DFT results

Calculations on Ca1 O4 Sr1 V1 [I4mm, no. 107] (strained +6.75% in shear between [001] and [110]) with DFT (LDA) yield a net spin moment of 0.1 Bohr magnetons per atom. Calculations on Co1 Ni1 Pd1 Pt1 [Pm, no. 6] ((001) biaxial strain, ε = +0.5%) with DFT-PBE yield a net spin moment of 0.8 Bohr magnetons per atom.